Simulation summary

H-decorated V_Ga near the SiO2/polar-face GaN interface, at a depth of 3.3 Å in GaN, measured from interface 1 between its Ga face (0001) and SiO2 / DFT-r2SCAN (remark: one site in one model; one charge is only metastable; a broken-symmetry spin state; the same calculation in HSE06 missed its lab check) / thermodynamic charge transition level ε(+1/0) referenced to the GaN valence band maximum: -0.03 eV